Simulation summary

## S on Si's site near the interface of SiO2 on Si(001) (model 3), 3.7 angstroms inside the silicon from interface 1
r²SCAN results
remark: one site in one model; one charge is only metastable; the same calculation in HSE06 missed its lab check
energy of the +2/+1 charge transition level above the valence-band maximum of silicon: -0.33 eV

## silicon monovacancy near the interface of Si₄O₅N₂ with the (001) face of silicon, site bonded to 2 O + 2 Si, 0.6 Å into Si from interface 2
HSE results
remark: one site in one model; one charge is only metastable; includes a wider rearrangement of the stack; the carrier is trapped on other atoms nearby; its rebonding leaves an atom further out short of a bond; this method missed its lab check
energy of the +2/+1 charge transition level above the valence-band maximum of silicon: -0.09 eV
Ec − E(+2/+1), Si: 1.21 eV
(+2/+1) charge transition level above the VBM of amorphous Si₄O₅N₂: 2.12 eV
trap depth below the conduction band of amorphous Si₄O₅N₂, +2/+1 transition: 3.88 eV